Simulation summary

Calculations on ZrAgZnC2 [I-4m2] (-1.6% biaxial strain in the (001) plane) with DFT (r2SCAN) yield a volume of 18.5 Å³ per atom.
Calculations on cubic AlV$_6$Sb [Pm-3] with DFT (PBE) yield an E$_{form}$ of -0.17 eV atom⁻¹.
Calculations on orthorhombic Ti$_3$ZrO$_8$ [C222] (+2.4% biaxial strain in the (010) plane, other dimensions held) with HSE03 yield a computed bandgap energy of 3.33 eV.
Calculations on B1 hafnium carbide with DFT-LDA (remark: without LO-TO splitting) yield a highest optical phonon frequency at Γ of 460 cm^-1.
With DFT (PBE), we obtain for tetragonal ZrCrCN [P4/mmm] a mean density of states in a window of roughly ±0.2 eV centred on E$_F$ of 0.450 states/eV per atom, a Fermi-surface average of v$_F$ of 4.006 10⁵ m/s, a spin polarization P close to the Fermi level of 43.97 % and a maximum spin magnetic moment on a single atom of 2.176 μ_B.
Calculations on ideal beta-cristobalite germanium dioxide [Fd-3m] (at 1.5 GPa) with WC (remark: doubtful) yield a hole conductivity effective mass (directional harmonic mean) of 1.889 m0.
Calculations on rock-salt silver bromide [Fm-3m] (+0.5% biaxial strain in the (111) plane) with DFT (r2SCAN) yield an E$_{strain}$ of 0.106 meV/atom and an average in-plane stress (tensile positive) of 0.161 GPa.
Calculations on Ti7V [P-6m2] with GFN1-xTB (tight binding) yield a compression modulus of 139 GPa.